DFT results

NaLi2BiO4 (Fmmm); DFT (LDA); calculated band gap: 0.76 eV
FePt2Ni8 (C2/m, No. 12); DFT-PBEsol; net moment: 0.76 μB/atom
Au2Al (Pnma), (100) surface, 13.6 Å film; DFT-PBEsol; surface energy: 1.33 J/m2
ZrAsS (C2/m, No. 12), neutral Zr vacancy defect, 30-site supercell, all Δμ = 0 relative to the elemental phases; DFT-r2SCAN; defect formation energy: 6.51 eV
Au4Ag2Sn3 (C2/m); DFT-PBEsol; density of states within about 0.4 eV of the Fermi level: 0.304 states/eV per atom
Sr2NH (R-3m), neutral Sr vacancy, 28-atom cell; SOGGA11-X (remark: doubtful); calculated widest gap near the Fermi level: 2.238 eV
Ta5As2P3 (P-6m2, No. 187), Sb substitutional on P (site 2 of 2), 1/9 substitution; PET-OMat-S (machine-learned potential); substitution energy: 2.81 eV
Sn2Te5(0 1 0) (C2/m, No. 12), 10.7 Å thick film; BEEF-vdW; ionization energy: 4.76 eV
La3Zn2 (I4/mmm), (001) surface, 9.5 Å film; r2SCAN+SOC; work function: 2.78 eV
Sn4PtS10 (P-3m1, No. 164), P substitutional on S (site 3 of 5), 1/30 substitution; HSE06+D3(BJ) (remark: doubtful: it includes the strain energy of another functional's geometry); substitution energy: 2.63 eV
Hf2Zr2Al2C5 (Cm); DFT-PBEsol; density of states within about 0.4 eV of the Fermi level: 0.315 states/eV per atom
Hf5MoRu4(1 1 0) (P4/mmm, No. 123), 6.8 Å thick film; DFT-HSE06; calculated band gap: 0.00 eV
MgLa2Al (P4/mmm, No. 123), neutral La on the Al site, simulation box of 32 atoms; DFT-r2SCAN; density of states within about 0.4 eV of the Fermi level: 0.826 states/eV per atom
TiNiZnIn (F-43m); DFT-HSE06 (remark: doubtful: it includes the strain energy of another functional's geometry); energy of formation: -0.22 eV/atom
Mg2Cd3S4Se(1 0 0) (Imm2, No. 44), 8.2 Å thick film; PET-OMat-S (machine-learned potential); surface energy: 0.40 J/m2
SrCaAu2Zn2(11-20) (P-3m1, No. 164), 9.0 Å thick film; DFT-r2SCAN; work function: 3.19 eV
TiZnGa (P63/mmc, No. 194), Cd substitutional on Zn, 25% Cd-doped; DFT-r2SCAN (remark: doubtful: the average over energy may be far from the value at the Fermi level itself, and can even change the other way); density of states within about 0.4 eV of the Fermi level: 0.455 states/eV per atom
Pb5Sn3S4Se4 (Pmm2, No. 25), Ga substitutional on Sn (site 3 of 3), 1/6 substitution; DFT (LDA) (remark: doubtful: it includes the strain energy of another functional's geometry); substitution energy: 0.24 eV
HfZr4CN4 (I4mm, No. 107), Pb substitutional on Zr (site 3 of 4), 1/20 substitution; DFT-r2SCAN; substitution energy: 7.02 eV
InGa7P2As6 (Cm, No. 8), Bi substitutional on As (site 3 of 6), 1/12 substitution; optB88-vdW (remark: doubtful: it includes the strain energy of another functional's geometry); substitution energy: 1.11 eV
La2Pd4Zn3In (P-4m2, No. 115), neutral La on the Pd site (site 2 of 3), 30-site supercell, all Δμ = 0 relative to the elemental phases; r2SCAN+SOC (remark: doubtful: the cell's symmetry or starting geometry may have kept it from a lower structure); defect formation energy: 2.05 eV
Mn4GaGe (Cmcm); DFT-r2SCAN; net moment: 2.38 μB/atom
Cu3AsS4 (I-42m, No. 121); DFT-HSE06; density of states within about 0.4 eV of the Fermi level: 0.016 states/eV per atom
pyrite-type MgO2, B substitutional on O, 3.12% B-doped; vdW-DF-cx; net spin moment of the cell: 1 μB; largest spin moment on one atom: 0.137 μB
NbNiSn (P63/mmc), Sb substituting for Sn, 1 in 12; DFT-PBEsol; substitution energy: 0.06 eV
Na2AuCoO4 (Amm2); DFT-HSE06 (remark: not the ground state); net moment: 0.25 μB/atom
Al5PAsSb3 (Imm2); DFT-r2SCAN; volume: 26.1 Å³/atom
Zr10Ga6N(11-20) (P-31m, No. 162), 8.1 Å thick film; MACE-MPA-0 (machine-learned potential); surface energy: 1.68 J/m2
PdNi4Cu4(0 0 1) (I4/mmm, No. 139), 5.3 Å thick film; r2SCAN+rVV10; net moment: 0.33 μB/atom
fergusonite GdTaO4 (C2/c, No. 15), Cu substitutional on Ta, 1/4 substitution; TASK; net spin moment of the cell: 28 μB; largest spin moment on one atom: 6.747 μB
In2CoNiSb2 (R3m), (11-20) surface, 4.3 Å film; vdW-DF-C09; work function: 4.22 eV
CuMoO4(1 1 0) (Cmcm, No. 63), 4.8 Å thick film; DFT-PBEsol; surface energy: 0.26 J/m2